Computed values

We ran HSEsol on Ni₂As (Immm) and found that its DOS near EF (about ±0.2 eV) is 0.360 states/eV per atom and its Fermi velocity averaged over the Fermi surface is 6.784 10⁵ m/s.
When LiH (R3m) (-4.5% biaxial strain in the (0001) plane, other dimensions held) is calculated with LDA, the strain energy Es is 15.18 meV per atom and the mean in-plane stress (negative in compression) is -6.554 GPa.
When Mg₂Cu₃As (R3̄m) is calculated with r2SCAN, the frequency of the lowest Γ-point optical mode (negative values denote imaginary frequencies) is 87.57 cm-1.
We ran PBEsol on IrAu₃ (Pm3̄m) (constrained to the IrPd₃ lattice) (remark: doubtful) and found that its intrinsic resistivity at 300 K is 7.3 micro-ohm cm.
We ran PBEsol on Ba8Sb3As (Amm2) and found that its DOS near EF (about ±0.4 eV) is 0.723 states/eV per atom, its maximum phonon frequency at Γ (simulation cell) is 116.3 cm-1 and its mixing energy relative to Ba₂As and Ba₂Sb in the I4/mmm structure is 7.139 meV per atom.
We ran HSE06 on YAu₂Tl (Fm3̄m) and found that its ΔHf is -0.60 eV/atom.
We ran PET-OMAD-S (machine-learned potential) on MgGeP2O8 (C2/m) and found that its volume per atom is 10.6 A^3/atom.
We ran HSE12 on MnV₂S₄ (P1̄) (remark: not the ground state) and found that its maximum local spin moment is 3.885 μ_B.
When MgMoN₂ (P6₃/mmc) (+2.4% (112̄0) biaxial strain) is calculated with PBEsol, the strain energy Es is 18.66 meV per atom and the mean in-plane stress (negative in compression) is 12.73 GPa.
When Cs₂NaP (P6₃/mmc) is calculated with SevenNet-l3i5 (machine-learned potential), the VRH shear modulus G is 9.18 GPa, the Young's modulus (Voigt–Reuss–Hill average) is 23.09 GPa, the C11 is 25.47 GPa, the C12 is 8.49 GPa, the C13 is 10.89 GPa and the C33 is 33.66 GPa.
When LiCuIn₂Se₄ (I4̄2m) is calculated with r2SCAN, the reciprocal of the direction-averaged inverse hole effective mass is 0.425 m0 and the maximum phonon frequency at Γ (simulation cell) is 355.1 cm-1.
When HfAgGa (P-6m2) is calculated with r2SCAN (remark: without LO-TO splitting), the highest optical phonon frequency at Γ is 220 cm-1.